r²SCAN gives Ca3Mg4La (P4/mmm) a N(E) within ~0.2 eV of EF of 0.964 states/eV per atom. MGGAC predicts that an isolated sheet of CdAt2 (R-3m) (3-layer-thick film) has a hole conductivity effective mass (directional harmonic mean) of 0.653 mₑ. PBEsol gives the (100) surface of AgCuF3 (Pnma) (11.1 Å film) a workfunction of 6.35 eV. HSE06+D3(BJ) predicts that a neutral Bi vacancy in BiGaSnTe (R3m) (28-atom cell) has a N(E) within ~0.4 eV of EF of 0.146 states/eV per atom. EAM (force field) gives Pt3PdNi4 (P4mm) an average volume per atom of 12.7 Å^3/atom. HSE06 predicts that chalcopyrite BeGeAs2 has a calculated band gap of 1.28 eV. vdW-DF-cx gives stannite-type Ag2ZnSnS4 an average volume per atom of 23.0 Å^3/atom. LDA gives the RhAg2Zn5(100) surface (I4/mmm) (thickness t = 3.9 Å) (remark: doubtful) a N(E) within ~0.2 eV of EF of 0.296 states/eV per atom. r2SCAN+D3(BJ) predicts that oxygen incorporated on the chlorine sublattice (OCl) (site 2 of 2) in Cu2SnCl6 (R3) (on 1 of 24 sublattice sites) has a substitutional energy of 0.76 eV. r2SCAN+rVV10+SOC gives arsenic incorporated on the antimony sublattice (AsSb) (3-fold site) in stibnite (Sb2S3) (on 1 of 16 sublattice sites) a calculated widest DOS gap near the Fermi level EF of 1.366 eV and a calculated gap between the highest occupied and lowest unoccupied levels of 1.366 eV. As measured, undoped Sb2S3 (Pnma) has a band gap of 1.7 eV (0 K). rev-vdW-DF2 gives tin incorporated on the vanadium sublattice (Sn(V)) in V2W3N5 (P-6m2) (on 1 of 8 sublattice sites) (remark: doubtful: the cells may differ in a second way, such as a distortion that only some of them made, so their differences needn't come from the stated change) a N(E) within ~0.4 eV of EF of 0.408 states/eV per atom. PET-OMAD-S (machine-learned potential) gives In3Al2As4Sb (Imm2) an average volume per atom of 27.2 Å^3/atom.